First-principles data

exchange reaction RuOF4(g) + SiH2Cl2(g) → RuOClF3(g) + SiH2ClF(g) by ωB97X-D3(BJ) -> r(Ru–F) of the reacting bond in the first reactant 1.83 Å, Mayer bond order of the reacting Ru-F bond in the first reactant 0.83, q_Hirshfeld(Ru) in the first reactant 1.00 e, d(Si–Cl) of the reacting bond in the second reactant 2.04 Å, Si–Cl Mayer bond order in the second reactant (reacting bond) 1.18, Hirshfeld charge on Si in the second reactant 0.35 e